{"compound": "interstitial F at the coincidence interface of Al3Sc(111) with Si-terminated 3C-SiC(111)", "system": "one solute atom per 1.16 nm², matched at 4:13 surface cells, rotated by 13.9°, SiC strained by 4.1% and 4.1%", "method": "r2SCAN", "remark": "not checked against measurements; an idealized interface, with no sites tried inside the SiC; the conductor would break within itself first", "EFS^seg, bulk Al3Sc interstitial site to Al3Sc fracture surface (negative if bound) [eV]": -2.57}